| Compound | Case | Functional | Remark | Closest approach of the molecule's Cl to any surface Pt atom [angstrom] | Shortest molybdenum–oxygen distance, from the molecule to an inhibitor [angstrom] | Height of the precursor Mo atom above the topmost heavy atom of the undisturbed layer [angstrom] | net Bader charge of the adsorbed molecule [e] |
|---|---|---|---|---|---|---|---|
| Pt(111) (clean surface) | MoCl5 adsorbed on a full inhibitor layer of ethanol (bound by EtOH → C2H5O* + ½ H2; 4.2 per nm²), 1.67 nm² surface unit cell | r²SCAN+rVV10 | the reference layer relaxed to a lower form | 2.42 | 2.16 | 1.0 | -0.76 |